Calculated properties

* (110) MgGa2SiN4 surface in Pmn2_1, against: TiO2: band alignment (HSE06, as a correction to r2SCAN+rVV10) (remark: about 0.8 eV more on a face of like energy) hole barrier Φh from rutile TiO2 at the HSE06 level -2.33 eV, min(CBO, VBO) with respect to rutile TiO2 (HSE06) -2.33 eV